Simulation summary

3L H-MoTe2 (AbA CaC AbA), stacking written from the bottom layer up, anion sites capitalized, field-effect doping with two symmetric gates, 300 K electronic temperature, no relaxation upon doping, top vacuum referenced to bottom vacuum, both extrapolated to the midpoint between the two surface atomic planes
functional: rev-vdW-DF2
remark: the same calculation in r2SCAN+rVV10 missed its lab check
step in electrostatic potential with 3×10¹³ excess electrons per cm²: 0.0 mV